DFT (PBEsol) predicts that the (100) surface of SrSeO3 (Pnma) (6.2 Å film) has a specific surface energy of 0.27 J/m².
r2SCAN+rVV10 predicts that a (11-20) slab of ordered K$_{0.8}$Na$_{0.2}$At (R-3m, rhombohedral) (d$_{slab}$ = 5.0 Å) has a specific surface energy of 0.23 J/m².